Q: What does r2SCAN+D3(BJ) give for B₃PAsSb (Cm) (remark: doubtful: it includes the strain energy of another functional's geometry)?
A: The heat of formation is -0.05 eV/atom.

Q: What does rSCAN give for Sc₂Ga₂SiO₈ (C2/m) (remark: doubtful: it includes the strain energy of another functional's geometry)?
A: The heat of formation is -2.93 eV/atom.